Q: What does r2SCAN give for AuCu2S2 (space group I4/mmm)?
A: The E_f is -0.15 eV atom⁻¹.

Task: estimate the PBEsol result for ordered MnPd2Si0.5Ge0.5 (space group C2/m) (superlattice, 2/2 stacking).
Answer: E_f -0.39 eV atom⁻¹

Q: What does SevenNet-0+D3(BJ) (machine-learned potential) give for YLuTa2S8 (space group P2/m) (superlattice, 1/1 stacking)?
A: The E_f is -1.41 eV atom⁻¹.

Task: estimate the OFR2 result for Pd2Pt2CoNi (space group P4mm) (superlattice, 1/1 stacking) (remark: doubtful: it includes the strain energy of another functional's geometry).
Answer: E_f -0.06 eV atom⁻¹

Task: estimate the rSCAN result for CuAgP2N4 (space group P222_1) (superlattice, 2/2 stacking) (remark: doubtful: it includes the strain energy of another functional's geometry).
Answer: E_f -0.14 eV atom⁻¹

Q: What does PBEsol give for Ta4VWMn2 (space group P4/mmm) (superlattice, 1/1 stacking)?
A: The E_f is -0.14 eV atom⁻¹.

Task: estimate the r2SCAN result for MgZrO3 (space group R3c).
Answer: E_f -3.45 eV atom⁻¹

Q: What does HSE06 give for NbWIr6 (space group P-6m2) (superlattice, 1/1 stacking) (remark: doubtful: it includes the strain energy of another functional's geometry)?
A: The E_f is -0.62 eV atom⁻¹.